Substitutional N on the S site (N_{S}) (site 5 of 6) in NaP2SbS6 (P2_1) (1/24 substitution) was studied in DFT (r2SCAN), where its a-axis lattice constant equals 6.484 Å, its cell parameter along the b axis equals 7.670 Å, its c equals 9.417 Å, its mean dopant–nearest-neighbour distance equals 1.585 Å and its change in average atomic volume equals -1.491 %.

The (010) facet of La6SbTe3S2 (C2/m) (13.0 Å slab) was studied in DFT-PBEsol, where its E_surf equals 0.93 J m⁻².

Within r2SCAN+rVV10, substitutional Co on the Pt site (Co_{Pt}) in A15 Mo3Pt (Pm-3n) (1/8 substitution) is found to have a N(E) within ~0.4 eV of EF of 0.951 states/eV per atom, a spin polarisation near the Fermi level of -6.81 %, a total magnetization of the cell of 2.836 μB and a maximum spin magnetic moment on a single atom of 1.848 μB.

A sheet of W4SnS10 (Cm) (2 layers) was studied in HSE06+D3(BJ) (remark: doubtful), where its IP equals 5.75 eV.

Within r2SCAN+D3(BJ), a nanosheet of Mo2S3Se (Pmc2_1) (N = 4 layers) is found to have an energy of cleavage of 0.50 J m⁻².

The (100) facet of PdCrO4 (I4_1md) (9.5 Å slab) was studied in DFT-PBEsol, where its N(E) within ~0.2 eV of EF equals 0.446 states/eV per atom, its spin polarisation near the Fermi level equals 37.52 % and its maximum spin magnetic moment on a single atom equals 1.573 μB.

Ba3Mg4Au4 (Immm) was studied in DFT-PBEsol, where its N(E) within ~0.4 eV of EF equals 0.549 states/eV per atom.

Within r2SCAN+rVV10, a neutral Al vacancy (site 1 of 3) in InGa3Al3N7 (R3m) (42-atom cell) (remark: doubtful: the moment doesn't fit the electron count, so bands are partly filled on this k-mesh) is found to have a total magnetization of the cell of 2.843 μB and a maximum spin magnetic moment on a single atom of 0.609 μB.

Within DFT (r2SCAN), a nanosheet of CoSeBr (Pmmn) (N = 2 layers) (remark: doubtful) is found to have a spin polarisation near the Fermi level of 35.92 %.

Lu3Te2SeH3 (R32) was studied in hybrid DFT (HSE06), where its E_f equals -1.29 eV/atom.

A nanosheet of SnPtO4 (C2/m) (N = 3 layers) was studied in OFR2, where its IP equals 7.15 eV.

Fr3OI (P6_3/mmc) was studied in DFT (r2SCAN) (remark: doubtful), where its harmonic average of the effective mass of holes over crystal directions equals 2.408 m0.